Calculated properties

According to r²SCAN+rVV10, HfO$_{2}$ in the tetragonal P42/nmc phase with 12.5% tellurium substitution on the cation sublattice (stress-free, Hf$_{28}$Te$_{4}$O$_{64}$ SQS supercell, one configuration) (remark: this method missed its lab check; the tetragonal cell is distorted, and is tetragonal only on average) has an average low-frequency dielectric constant at constant strain of 31.7, a smallest principal static relative permittivity, strain-clamped of 21.8, an intermediate principal low-frequency dielectric constant at constant strain, ionic plus electronic of 34.9 and a largest eigenvalue of the static dielectric tensor at fixed strain of 38.4.
According to r²SCAN, the Hf$_\text{Ga}$ defect in rhombohedral ZnInGaO$_{4}$ (space group R3m, No. 160) has a d$_{NN}$(Hf–O) at q = +1 of 1.97 angstrom and a Hf displacement from the ideal lattice site, charge state +1 of 0.01 angstrom.
At the HSE06 (partly with r²SCAN force constants) + T-matrix and Boltzmann transport level, the Na$_\text{Sn}$ defect in rutile SnO$_{2}$ (defects of charge -3 at 1×10²⁰ cm⁻³, no scattering by free electrons or holes, mean over crystal directions) (remark: the same calculation in r2SCAN missed its lab check on dopants that give free carriers; the defect's scattering is probably a little low; the change in the bonds probably reaches beyond the atoms calculated) shows a drop in κ$_{lat}$ at T = 300 K of 30 % and a Δ(1/κ) at 300 K of 8.9 m K/kW.
At the ωB97M-V/SMD//B3LYP-D4 level, the aqueous cleavage of the Si-O bond of Si(OH)3-OSn(OH)3 (a cluster model of a silicate of Sn) by H3PO4 (3 further explicit waters, etchant at 1 mol/L, associative path) (remark: this method missed its lab check; includes the metal's uptake of water; the metal may hold too few waters; forms with a further bridge, which can be much lower, were left out) shows an electronic complexation energy (reactant complex minus separated reactants) of -130.6 kJ/mol, an electronic energy change from the separated reactants to the first transition state (forming the Si-O bond) of -98.0 kJ/mol, a ΔE$_{el}$ (separated reactants → INT1 adduct) of -106.2 kJ/mol, a relative electronic energy of TS2 (H transfer, separated reactants as zero) of -91.0 kJ/mol, an E$_{elec}$ rel. to isolated reactants (2nd intermediate, adduct) of -103.7 kJ/mol and a ΔE(TS3, H transfer) relative to isolated reactants of -84.9 kJ/mol.